{"compound": "orthorhombic O₆Ta₂Zn", "method": "r²SCANh", "total magnetic moment per atom [μ_B/atom]": 0.00}
{"compound": "GeLi₂O₄Zn", "space_group": "Pmn2₁", "method": "r²SCANh", "total magnetic moment per atom [μ_B/atom]": 0.00}
{"compound": "S₅SbSc₆", "space_group": "C2/m", "method": "r2SCAN", "total magnetic moment per atom [μ_B/atom]": 0.00}
{"compound": "SiTc₂", "space_group": "Pnma", "method": "r2SCAN", "total magnetic moment per atom [μ_B/atom]": 0.00}
{"compound": "CrO₄Sb", "space_group": "Cmmm", "method": "r²SCAN+U", "total magnetic moment per atom [μ_B/atom]": 0.00}
{"compound": "AsLaO₃", "space_group": "P2₁/m", "method": "r2SCAN", "total magnetic moment per atom [μ_B/atom]": 0.00}
{"compound": "SmAuGa", "space_group": "Pnma", "method": "r2SCAN", "remark": "4f moments left out", "total magnetic moment per atom [μ_B/atom]": 0.00}
{"compound": "ordered MgTe₀.₇₅Se₀.₂₅", "space_group": "P4̄3m", "method": "r²SCAN+rVV10", "total magnetic moment per atom [μ_B/atom]": 0.00}
{"compound": "B2 CoGa", "space_group": "Pm-3m", "method": "r2SCAN", "total magnetic moment per atom [μ_B/atom]": 0.00}
{"compound": "Li₄Mn₃O₁₆Ti₅", "space_group": "Cm", "method": "r²SCAN+U", "remark": "the magnetic order is undecided", "total magnetic moment per atom [μ_B/atom]": 0.18}
{"compound": "As₃SSc₄", "space_group": "Cmmm", "method": "r²SCAN+rVV10", "total magnetic moment per atom [μ_B/atom]": 0.00}
{"compound": "B₂K₃O₁₂Ta₃", "space_group": "P6̄2m", "method": "r2SCAN", "total magnetic moment per atom [μ_B/atom]": 0.00}
{"compound": "LiPt₂Sc₂", "space_group": "P4/mbm", "method": "r2SCAN", "total magnetic moment per atom [μ_B/atom]": 0.00}
{"compound": "CaTe₄Y₂", "space_group": "C2/m", "method": "r2SCAN", "total magnetic moment per atom [μ_B/atom]": 0.00}
{"compound": "LiClO4", "space_group": "Cmcm", "method": "r²SCAN+rVV10", "total magnetic moment per atom [μ_B/atom]": 0.00}
{"compound": "double perovskite La₂NaO₆Ta", "method": "HSE06", "total magnetic moment per atom [μ_B/atom]": 0.00}
{"compound": "Co₄CuInTe₈", "space_group": "F4̄3m", "method": "r2SCAN", "total magnetic moment per atom [μ_B/atom]": 0.00}
{"compound": "Ag₃GeTe₄", "space_group": "Pm3̄m", "method": "r²SCAN+rVV10", "total magnetic moment per atom [μ_B/atom]": 0.00}
{"compound": "Ti5NbC3", "space_group": "C2/m", "method": "r2SCAN", "remark": "the magnetic order is undecided", "total magnetic moment per atom [μ_B/atom]": 0.05}
{"compound": "CoP₂", "space_group": "P2₁/c", "method": "r2SCAN", "total magnetic moment per atom [μ_B/atom]": 0.00}
{"compound": "Ba6In2O", "space_group": "R-3", "method": "r2SCAN", "remark": "the magnetic order is undecided", "total magnetic moment per atom [μ_B/atom]": 0.10}
{"compound": "FeO₄U", "space_group": "Pca2₁", "method": "r²SCAN+U", "total magnetic moment per atom [μ_B/atom]": 0.00}
{"compound": "HoIrSi₂", "space_group": "Cmcm", "method": "r2SCAN", "remark": "4f moments left out", "total magnetic moment per atom [μ_B/atom]": 0.00}
{"compound": "C₄Nb₄Ti", "space_group": "I4/m", "method": "r2SCAN", "remark": "the magnetic order is undecided", "total magnetic moment per atom [μ_B/atom]": 0.00}
{"compound": "CdSc2O4", "space_group": "Fd-3m", "method": "r²SCAN+rVV10", "total magnetic moment per atom [μ_B/atom]": 0.00}
{"compound": "BaFe₄Sb₁₂", "space_group": "Im3̄", "method": "r2SCAN", "total magnetic moment per atom [μ_B/atom]": 0.00}
{"compound": "Be₄LiP₃", "space_group": "Cmcm", "method": "HSE06", "total magnetic moment per atom [μ_B/atom]": 0.00}
{"compound": "CoNiO₃", "space_group": "R3̄", "method": "r2SCAN", "total magnetic moment per atom [μ_B/atom]": 0.20}
{"compound": "EuGd₂Te₄", "space_group": "P2/m", "method": "r2SCAN", "remark": "the magnetic order is undecided", "total magnetic moment per atom [μ_B/atom]": 3.00}
{"compound": "Ca₃O₆W", "space_group": "R3̄", "method": "HSE06", "total magnetic moment per atom [μ_B/atom]": 0.00}
{"compound": "Y3Te2S2", "space_group": "C2/m", "method": "r2SCAN", "total magnetic moment per atom [μ_B/atom]": 0.00}
{"compound": "Mn₃O₄Rb₂", "space_group": "Ibam", "method": "r2SCAN", "total magnetic moment per atom [μ_B/atom]": 0.00}